Calculated properties

compound & space group & case & functional & remark & result & experiment \\
\hline
orthorhombic ordered Si$_{0.5}$Ge$_{0.5}$S$_{2}$ & Pccm & (1+1) SL & LDA & - & directionally averaged hole effective mass (harmonic mean) 1.393 m0 & - \\
trigonal C$_{2}$Cs$_{2}$Pt & P$\bar{3}$m1 & - & rSCAN & doubtful: it includes the strain energy of another functional's geometry & E$_{f}$ -0.2 eV/atom & - \\
trigonal CHfNZr & P3m1 & (2+2) SL & PET-MAD-S 1.6 (machine-learned potential) & - & atomic volume 12 Å³/atom & - \\
CaBi2 & Cmcm & - & PBEsol & - & density of states within about 0.4 eV of the Fermi energy 0.384 states/eV per atom & - \\
Nb2TiMoN4 & P-3m1 & 1 + 1 superlattice & PW91 & - & density of states within about 0.4 eV of the Fermi energy 0.487 states/eV per atom & - \\
MoWSSe3 & P3m1 & 1 + 1 superlattice & LDA & - & directionally averaged hole effective mass (harmonic mean) 0.854 m0 & - \\
PdRuNi2Ge2Si2 & Pm & 1 + 1 superlattice & PBE & - & E$_{f}$ -0.4 eV/atom & - \\
tetragonal ordered GaSb$_{0.5}$As$_{0.5}$ & P$\bar{4}$m2 & (2+2) SL & PET-OMAD-S (machine-learned potential) & - & Debye characteristic temperature from elastic data 266.1 K & - \\
A15 IrMo$_{3}$ & - & - & r2SCAN & - & E$_{f}$ -0.1 eV/atom & - \\
GeBi2SeTe3 & - & sheet & PBEsol & doubtful & electron affinity (EA) 4.5 eV & - \\
rock salt ClCs & - & - & PBEsol & - & E$_{f}$ -2.0 eV/atom & ClCs (Pm-3m): formation enthalpy = -443.04 kJ/mol (298 K) \\
orthorhombic Co$_{2}$Ni$_{2}$PdPt$_{3}$ & Pmm2 & - & r2SCAN & doubtful: it includes the strain energy of another functional's geometry & E$_{f}$ -0.1 eV/atom & - \\
Bi$_{2}$Se$_{2}$Te & - & two-dimensional (2D) nanosheet, bilayer, 180° twist, Se on top of Te & r2SCAN & - & electron affinity (EA) 4.7 eV & - \\
trigonal GeSe$_{4}$V & P$\bar{3}$m1 & (1+1) SL & PBE+D3(BJ) & - & spin polarization P close to the Fermi level 40.66 %; largest atomic spin magnetic moment 1.054 Bohr magnetons & - \\
S$_{2}$Ta & - & two-dimensional (2D) nanosheet, bilayer, 0° twist, S over deeper-lying S & LDA & - & density of states within about 0.2 eV of the Fermi energy 0.538 states/eV per atom & - \\
GaTe & - & two-dimensional (2D) nanosheet, bilayer, parallel stacking, Te over Te & PBE+D3(BJ) & - & electron affinity (EA) 3.9 eV & - \\